First-principles data

polar Pca2₁ phase of Hf$_{0.5}$Zr$_{0.5}$O$_2$ with 6.25 cat.% Sr and compensating vacancies on 3.12% of O sites, (111) film at -2% biaxial strain, one quasi-random Hf15Zr15Sr2O62 cell, uniform polarization reversal through the tetragonal structure; HSE06 on r²SCAN+rVV10 geometries (remark: not checked against measurements; the tetragonal structure is distorted; the reversed state isn't stable); kinetic barrier to reach the tetragonal polymorph: 25.4 meV per formula unit
polar Pca2₁ phase of ZrO$_2$ with 12.5 cat.% Al and compensating vacancies on 3.12% of O sites, (111) film at +2% biaxial strain, one quasi-random Zr28Al4O62 cell, uniform polarization reversal through the tetragonal structure; r²SCAN+rVV10 (remark: not checked against measurements; the polar phase is strongly distorted; the tetragonal structure is distorted; the reversed state isn't stable); kinetic barrier to reach the tetragonal polymorph: 7.4 meV per formula unit